formula	symmetry	case	method	result
δ-ammonium bromide	-	element: N, hole: whole	HSE06, with a whole hole	energy of the first inflection in the nitrogen K-edge XANES calculated with HSE06 405.0 eV; HSE06 position of the first N K-edge XANES peak 405.5 eV; HSE06 σ_abs at the first N K-edge XAS peak 6.533 Mb; energy of the strongest N K-edge peak (HSE06) 405.5 eV
half-Heusler LiMgP	F-43m	-	DFT-r2SCAN	ΔEf -0.90 eV atom⁻¹
C15 TaV2	Fd-3m	(111) surface	r2SCAN+rVV10	γ_surf 3.21 J/m^2
GaMo2O6	Pc	-	r2SCAN+U	net magnetization 0.00 μB per atom